First-principles data

GaAlAsBi (11-20) (space group R3m), film 8.6 angstroms in thickness by PBE -> IP 4.54 eV
Sn3Se2Te (11-20) (space group P-3m1), film 6.5 angstroms in thickness by r²SCAN -> WF 4.20 eV
MoSiC2 (space group P63mc) by PET-OMAD-S (machine-learned potential) -> elastic constant C44 49.44 GPa
NbReSi (space group P-62m), Hf_{Nb}, 16.7% Hf-doped by PBEsol -> DOS near E_F (about ±0.4 eV) 0.502 states/eV per atom
YSc3B8 (space group P6/mmm), neutral V_{B} (site 2 of 2), 24 atoms/cell by LDA -> DOS near E_F (about ±0.4 eV) 0.343 states/eV per atom
Pt3NiSi4 (010) (space group P21/m), film 7.1 angstroms in thickness by r2SCAN+rVV10 (remark: doubtful: it includes the strain energy of another functional's geometry) -> E_surf 1.91 J m-2
Zn4SSe2Te (space group P3m1), (11-20) surface, 10.0 Å film by PBEsol -> E_vac − E_CBM 3.69 eV
CrMoCN (11-20) (space group P3m1), film 5.6 angstroms in thickness by LDA (remark: doubtful) -> DOS near E_F (about ±0.2 eV) 0.676 states/eV per atom